Calculated properties

Calculations on a Sb_Zn center in rhombohedral ZnInGaO4 (R3m) (ordered model, q = +2, 1 unpaired electron(s), no phonon–free-carrier scattering, 1×10²⁰ cm⁻³ defects, direction-averaged) with PBEsol (partly with r2SCAN force constants) + T-matrix and Boltzmann transport (remark: the same calculation in r2SCAN missed its lab check on dopants that give free carriers; the defect's scattering is probably a little low; leaves out scattering by the defect's spin or reorientation; the real, disordered material conducts heat much less well) yield a lattice thermal conductivity at 300 K (free paths limited by boundaries to 20 nm) of 4.37 W/(m K), a lattice thermal conductivity at 300 K (free paths limited by boundaries to 100 nm) of 6.77 W/(m K) and a lattice thermal conductivity at 300 K (free paths limited by boundaries to 1000 nm) of 10.5 W/(m K).
With PBEsol (partly with r2SCAN force constants) + T-matrix and Boltzmann transport, we obtain for a Cr_i center in wurtzite AlN (P6_3mc) (defect conc. 1E20/cm3, q = +3, 3 unpaired e⁻, excl. free-carrier scattering) (remark: the same calculation in r2SCAN missed its lab check on dopants that give free carriers; the defect's scattering is probably a little low; leaves out scattering by the defect's spin or reorientation) a lattice thermal conductivity at 300 K (perpendicular to c) of 132 W/(m K) and a lattice thermal conductivity at 300 K (along c) of 109 W/(m K).